Calculated properties

K5NaSb2O8 (P2, No. 3) was studied in DFT (PBE) (remark: doubtful: it includes the strain energy of another functional's geometry), where its K3SbO4–Na3SbO4 mixing energy (P2/c endmembers as reference) equals 6.887 meV/atom.